compound & symmetry & functional & shortest distance from Te to its first shell of neighbours [Å] & longest distance from Te to its first shell of neighbours [Å] \\
\hline
monoclinic Pb$_{6}$SeTe$_{5}$ & C2/m & DFT (PBE) & 3.252 & 3.295 \\
monoclinic Sn$_{4}$S$_{3}$Se$_{2}$Te$_{3}$ & Pm & PBE+D3(BJ) & 2.896 & 2.944 \\
NbSnSe2Te2 & P2/m & PBE+D3(BJ) & 2.812 & 2.981 \\
monoclinic GeSb$_{2}$SeTe$_{3}$ & Cm & rev-vdW-DF2 & 2.847 & 3.313 \\
monoclinic Hf$_{2}$S$_{2}$SeTe & Cm & r2SCAN+D3(BJ) & 2.847 & 2.855 \\
monoclinic ordered MoSe$_{0.75}$Te$_{1.25}$ & Pm & PBE+D3(BJ) & 2.690 & 2.802 \\
monoclinic Pb$_{2}$Ge$_{2}$Se$_{3}$Te$_{3}$ & Cm & DFT-LDA & 2.749 & 3.244 \\
monoclinic RuSTe & Cm & DFT (PBEsol) & 2.538 & 2.862 \\